- CsCl-type YZn: DFT-r2SCAN mean Bader charge on yttrium atoms 1.49 e, mean Bader charge on zinc atoms -1.49 e
- Na2NpO2Cl4 (C2/m, monoclinic): DFT-r2SCAN Np local moment 0.80 Bohr magnetons, O local moment -0.04 Bohr magnetons